Rb2SrV4O12 in P4/nbm, tetragonal by r2SCAN → specific heat at constant volume at 298 K 0.547 J g⁻¹ K⁻¹
BaAu2SnS4 in I222, orthorhombic by r2SCAN+rVV10 → specific heat at constant volume at 298 K 0.238 J g⁻¹ K⁻¹
HoSI in Pmmn, orthorhombic by r2SCAN+rVV10 → specific heat at constant volume at 298 K 0.219 J g⁻¹ K⁻¹
Ba5PtSe4 in I4/mmm, tetragonal by r2SCAN+rVV10 → specific heat at constant volume at 298 K 0.204 J g⁻¹ K⁻¹
beta-titanium(III) bromide by r2SCAN+U+rVV10 → specific heat at constant volume at 298 K 0.331 J g⁻¹ K⁻¹
Ce2(CN2)N2 in P-3m1, trigonal by r2SCAN → specific heat at constant volume at 298 K 0.372 J g⁻¹ K⁻¹
Cu2SiSe3 in Cc by r2SCAN → specific heat at constant volume at 298 K 0.354 J g⁻¹ K⁻¹
MgAl2GeN4 in I-42m, tetragonal by r2SCAN → specific heat at constant volume at 298 K 0.614 J g⁻¹ K⁻¹